Computed values

Calculations on a neutral Mg vacancy (V_Mg) (14-fold site) in Mg4Pd3Au (R-3m) (32-atom supercell) with HSE06 yield a density of electronic states g(E) within roughly 0.4 eV on either side of the Fermi level of 0.292 states/eV per atom.